Formula  Space group  Method  Remark  Result
CsRbAg2BrCl3  Cm  M11  -  calculated band gap 8.62 eV
Na2PbSnCl6  R3  r2SCAN meta-GGA  without LO-TO splitting  highest zone-center phonon 232 cm⁻¹